Sc3HfZr2Ni6 [C2/m] by r²SCAN -> minimum first-shell distance around Hf 2.671 Å, maximum first-shell Hf–neighbour separation r_max 2.752 Å
Hf2ZrSSe5 [Cm] by HSE06+D3 -> minimum first-shell distance around Hf 2.528 Å, maximum first-shell Hf–neighbour separation r_max 2.667 Å